| Crystal | System | Method | Remark | Result |
|---|---|---|---|---|
| CH3O adsorbed on Ru(10-11) | periodic surface cell of 0.93 square nanometres | RPBE//rev-vdW-DF2 | the surface itself rearranges | coverage-dependent average formation energy per adsorbate, θ = 13.0 nm⁻², relative to CH4, H2O and H2 in the gas phase 2.47 eV |
| CH3C on Al3Sc(111) with mixed Al/Sc termination | periodic surface cell of 1.16 square nanometres | rev-vdW-DF2 | not checked against measurements; the surface itself rearranges | mean formation energy per adsorbate at 5.2 per nm², against CH4(g) and H2(g) 1.93 eV; mean formation energy per adsorbate at 6.0 per nm², against CH4(g) and H2(g) 1.93 eV; mean formation energy per adsorbate at 8.6 per nm², against CH4(g) and H2(g) 2.16 eV; mean formation energy per adsorbate at 9.5 per nm², against CH4(g) and H2(g) 2.21 eV |
| CoAl(110) with a mixed Al/Co surface termination, covered by an acac adlayer | 0.91 nm² cell, acac: acetylacetonate | r2SCAN+rVV10//rev-vdW-DF2 | not checked against measurements; the surface itself rearranges; the slab's lower magnetic state isn't used | coverage-dependent average formation energy per adsorbate, θ = 3.3 nm⁻², relative to CH4, H2O and H2 in the gas phase 4.28 eV |
| NH adlayer on the Al-terminated Al3Ta(110) surface | periodic surface cell of 1.4 square nanometres | optB88-vdW//rev-vdW-DF2 | not checked against measurements; the surface itself rearranges; lies above a mixture of thinner and denser layers in rev-vdW-DF2 | mean formation energy per adsorbate at 8.6 per nm², against NH3(g) and H2(g) -0.80 eV |
| HCOO adsorbed on Mo(110) | periodic surface cell of 1.12 square nanometres | r2SCAN+rVV10//rev-vdW-DF2 | at best metastable in rev-vdW-DF2; a forced packing, past saturation | coverage-dependent average formation energy per adsorbate, θ = 12.5 nm⁻², relative to H2O, CH4 and H2 in the gas phase 1.46 eV |
| NH2 adlayer on the Si-terminated Mo3Si(110) surface | periodic surface cell of 1.35 square nanometres | r2SCAN+rVV10//rev-vdW-DF2 | not checked against measurements; the surface itself rearranges | mean formation energy per adsorbate at 11.8 per nm², against NH3(g) and H2(g) -0.40 eV; mean formation energy per adsorbate at 14.8 per nm², against NH3(g) and H2(g) -0.14 eV |
| an adlayer of SiH on Ni(111) | 0.85 nm² cell | rev-vdW-DF2 | not checked against measurements | mean formation energy per adsorbate at 1.2 per nm², against SiH4(g) and H2(g) -1.22 eV; mean formation energy per adsorbate at 4.7 per nm², against SiH4(g) and H2(g) -1.27 eV; mean formation energy per adsorbate at 7.1 per nm², against SiH4(g) and H2(g) -1.28 eV; mean formation energy per adsorbate at 9.4 per nm², against SiH4(g) and H2(g) -1.28 eV; mean formation energy per adsorbate at 11.8 per nm², against SiH4(g) and H2(g) -1.10 eV; mean formation energy per adsorbate at 18.9 per nm², against SiH4(g) and H2(g) -0.20 eV |
| NH adlayer on the Si-terminated NiSi2(111) surface | periodic surface cell of 1.15 square nanometres | optB88-vdW//rev-vdW-DF2 | not checked against measurements; the surface itself rearranges | mean formation energy per adsorbate at 12.2 per nm², against NH3(g) and H2(g) 0.01 eV |
| adlayer of H* on ScSi(010) (Sc/Si termination, c < a < b) | periodic surface cell of 1.16 square nanometres | optB88-vdW//rev-vdW-DF2 | not checked against measurements | adsorbate formation energy averaged over the layer, 0.9 nm⁻², with the chemical potential set by H2(g) -0.41 eV; adsorbate formation energy averaged over the layer, 2.6 nm⁻², with the chemical potential set by H2(g) -0.41 eV; adsorbate formation energy averaged over the layer, 5.2 nm⁻², with the chemical potential set by H2(g) -0.28 eV; adsorbate formation energy averaged over the layer, 6.9 nm⁻², with the chemical potential set by H2(g) -0.21 eV; adsorbate formation energy averaged over the layer, 9.5 nm⁻², with the chemical potential set by H2(g) -0.17 eV; adsorbate formation energy averaged over the layer, 12.0 nm⁻², with the chemical potential set by H2(g) -0.14 eV |
| adlayer of SiF on the Si-terminated (111) surface of C54 TiSi2 | periodic surface cell of 1.36 square nanometres | r2SCAN+rVV10//rev-vdW-DF2 | not checked against measurements; the surface itself rearranges; at best metastable in rev-vdW-DF2; lies above a mixture of thinner and denser layers in rev-vdW-DF2 | coverage-dependent average formation energy per adsorbate, θ = 12.5 nm⁻², relative to HF, SiH4 and H2 in the gas phase -1.15 eV |
| N(CH3)2 adlayer on the Si-terminated TaSi2(10-12) surface | periodic surface cell of 1.53 square nanometres | RPBE//rev-vdW-DF2 | not checked against measurements; the surface itself rearranges; a forced packing, past saturation; may be far too high, as forms that rebuild the surface were set aside | coverage-dependent average formation energy per adsorbate, θ = 7.9 nm⁻², relative to CH4, NH3 and H2 in the gas phase 4.16 eV |
| an adlayer of CH3O on Si-terminated PtSi(011) (axes b < a < c) | 1.58 nm² cell | RPBE//rev-vdW-DF2 | not checked against measurements; the surface itself rearranges; at best metastable in rev-vdW-DF2; may be far too high, as forms that rebuild the surface were set aside | coverage-dependent average formation energy per adsorbate, θ = 8.9 nm⁻², relative to CH4, H2O and H2 in the gas phase 0.96 eV |
| CH3O on CoSi(100) with mixed Co/Si termination | periodic surface cell of 1.17 square nanometres | RPBE//rev-vdW-DF2 | not checked against measurements | coverage-dependent average formation energy per adsorbate, θ = 0.9 nm⁻², relative to CH4, H2O and H2 in the gas phase 0.79 eV; coverage-dependent average formation energy per adsorbate, θ = 2.6 nm⁻², relative to CH4, H2O and H2 in the gas phase 0.88 eV; coverage-dependent average formation energy per adsorbate, θ = 5.1 nm⁻², relative to CH4, H2O and H2 in the gas phase 0.95 eV; coverage-dependent average formation energy per adsorbate, θ = 6.0 nm⁻², relative to CH4, H2O and H2 in the gas phase 1.08 eV |
| C2H5 adsorbed on W(110) | periodic surface cell of 1.14 square nanometres | optB88-vdW//rev-vdW-DF2 | - | mean formation energy per adsorbate at 8.8 per nm², against CH4(g) and H2(g) 1.32 eV |
| F/TiSi(210) (atomic adlayer, Si-terminated substrate, b < c < a) | periodic surface cell of 0.97 square nanometres | rev-vdW-DF2 | not checked against measurements | adsorbate formation energy averaged over the layer, 1.0 nm⁻², with the chemical potential set by F2(g) -4.17 eV; adsorbate formation energy averaged over the layer, 4.1 nm⁻², with the chemical potential set by F2(g) -4.09 eV |
| adlayer of TaCp on N-terminated ε-TaN(10-11) | periodic surface cell of 1.96 square nanometres | optB88-vdW//rev-vdW-DF2 | not checked against measurements | average formation energy per adsorbate at a coverage of 3.6 nm⁻², relative to bulk Ta and gas-phase CH4 and H2 3.94 eV; average formation energy per adsorbate at a coverage of 4.1 nm⁻², relative to bulk Ta and gas-phase CH4 and H2 4.10 eV |
| SiF on CoSi2(110) with mixed Co/Si termination | periodic surface cell of 1.21 square nanometres | RPBE//rev-vdW-DF2 | not checked against measurements | coverage-dependent average formation energy per adsorbate, θ = 0.8 nm⁻², relative to HF, SiH4 and H2 in the gas phase -1.65 eV; coverage-dependent average formation energy per adsorbate, θ = 2.5 nm⁻², relative to HF, SiH4 and H2 in the gas phase -1.52 eV; coverage-dependent average formation energy per adsorbate, θ = 4.9 nm⁻², relative to HF, SiH4 and H2 in the gas phase -1.44 eV; coverage-dependent average formation energy per adsorbate, θ = 7.4 nm⁻², relative to HF, SiH4 and H2 in the gas phase -1.43 eV; coverage-dependent average formation energy per adsorbate, θ = 9.9 nm⁻², relative to HF, SiH4 and H2 in the gas phase -1.30 eV; coverage-dependent average formation energy per adsorbate, θ = 10.7 nm⁻², relative to HF, SiH4 and H2 in the gas phase -1.16 eV |
| an adlayer of CH3O on Rh(211) | 1.07 nm² cell | r2SCAN+rVV10//rev-vdW-DF2 | the surface itself rearranges; the slab's lower magnetic state isn't used | coverage-dependent average formation energy per adsorbate, θ = 10.3 nm⁻², relative to CH4, H2O and H2 in the gas phase 1.17 eV |
| NH2 overlayer on θ-CuAl2(001) with Al termination | periodic surface cell of 1.46 square nanometres | RPBE//rev-vdW-DF2 | not checked against measurements; the surface itself rearranges; at best metastable in rev-vdW-DF2; lies above a mixture of thinner and denser layers in rev-vdW-DF2; may be far too high, as forms that rebuild the surface were set aside | mean formation energy per adsorbate at 12.3 per nm², against NH3(g) and H2(g) -0.23 eV; mean formation energy per adsorbate at 13.7 per nm², against NH3(g) and H2(g) -0.10 eV |
| CH adsorbed on Ir(211) | periodic surface cell of 1.09 square nanometres | r2SCAN+rVV10//rev-vdW-DF2 | - | mean formation energy per adsorbate at 12.8 per nm², against CH4(g) and H2(g) 1.06 eV; mean formation energy per adsorbate at 14.6 per nm², against CH4(g) and H2(g) 1.28 eV; mean formation energy per adsorbate at 16.4 per nm², against CH4(g) and H2(g) 1.44 eV |
| (100) facet of δ-Ni2Si (b < a < c setting), Ni-terminated, with adsorbed CHC | periodic surface cell of 1.05 square nanometres | optB88-vdW//rev-vdW-DF2 | not checked against measurements; the surface itself rearranges; at best metastable in rev-vdW-DF2 | mean formation energy per adsorbate at 11.5 per nm², against CH4(g) and H2(g) 4.11 eV |
| CN/γ-TiAl(110) (Al-terminated) | periodic surface cell of 1.37 square nanometres | rev-vdW-DF2 | not checked against measurements; the surface itself rearranges | coverage-dependent average formation energy per adsorbate, θ = 4.4 nm⁻², relative to CH4, NH3 and H2 in the gas phase 1.29 eV; coverage-dependent average formation energy per adsorbate, θ = 8.8 nm⁻², relative to CH4, NH3 and H2 in the gas phase 1.41 eV |
| C adatom layer on NiSi(111) terminated by both Ni and Si atoms | periodic surface cell of 1.16 square nanometres | rev-vdW-DF2 | not checked against measurements; the surface itself rearranges | mean formation energy per adsorbate at 6.9 per nm², against CH4(g) and H2(g) 2.05 eV; mean formation energy per adsorbate at 8.6 per nm², against CH4(g) and H2(g) 2.09 eV; mean formation energy per adsorbate at 9.5 per nm², against CH4(g) and H2(g) 2.17 eV; mean formation energy per adsorbate at 10.4 per nm², against CH4(g) and H2(g) 2.23 eV |
| CHC adlayer on the Mo/N-terminated β-Mo2N(001) surface | periodic surface cell of 1.08 square nanometres | r2SCAN+rVV10//rev-vdW-DF2 | not checked against measurements | mean formation energy per adsorbate at 0.9 per nm², against CH4(g) and H2(g) 2.37 eV; mean formation energy per adsorbate at 1.9 per nm², against CH4(g) and H2(g) 2.43 eV; mean formation energy per adsorbate at 3.7 per nm², against CH4(g) and H2(g) 2.36 eV; mean formation energy per adsorbate at 5.6 per nm², against CH4(g) and H2(g) 2.41 eV; mean formation energy per adsorbate at 6.5 per nm², against CH4(g) and H2(g) 2.72 eV; mean formation energy per adsorbate at 7.4 per nm², against CH4(g) and H2(g) 2.98 eV |